[r2SCAN+U+rVV10] monoclinic FrFeBr4 (#14): heat of formation = -1.2 eV atom⁻¹
[r²SCAN] triclinic Rb2Pb4O7 (#2): heat of formation = -1.3 eV atom⁻¹
[r²SCAN] rhombohedral Fe2Ge3 (#167): heat of formation = 0.2 eV atom⁻¹
[r²SCAN] monoclinic Ni3PS (#11): heat of formation = -0.4 eV atom⁻¹